Computed values

At the r2SCAN+rVV10 level, Pt2SbS6 (C2/m) shows a mean Bader charge (Pt) of 0.53 e, a mean Bader charge (Sb) of 1.44 e and a mean Bader charge (S) of -0.42 e.

At the r2SCAN+rVV10 level, La5Sb4S (Immm) shows an elastic constant (C44) of 21.7 GPa, an elastic constant (C55) of 64.6 GPa and an elastic constant (C66) of 22.9 GPa.

According to r2SCAN shifted to the HSE06 gap, PaIrS4 (Cccm) has a calculated onset above band gap of 0.44 eV, an onset of direct absorption at 10 per μm of 2.31 eV, a direct absorption at 589 nm of 1.8 per μm and an efficiency of an ideal solar cell 0.5 μm thick by direct absorption of 18.9 %.

According to r2SCAN+U, La2FeSnO6 (R-3) has a field gradient Vzz (La) of 15.1 ×10²¹ V/m², a field gradient's asymmetry (La) of 0.00, a quadrupole coupling size (La) of 75.4 MHz, a highest NQR line (La) of 16.2 MHz, a field gradient Vzz (Fe) of -18.1 ×10²¹ V/m² and a field gradient's asymmetry (Fe) of 0.07.

At the r²SCAN level, AuGaSb (P-1) shows a formation energy of -0.05 eV per atom.

At the r²SCAN level, Ba3Bi2MgO9 (P-3m1) shows a bulk modulus of 116 GPa.

At the r2SCAN+rVV10 level, CoTh4Se2S (P2/m) shows a formation energy of -1.47 eV per atom.

According to r2SCAN+SOC, C15 YFe2 (Fd-3m) has a spin magnetisation of 0.86 T. Experimentally, it has a saturation moment per atom of 0.97 μB.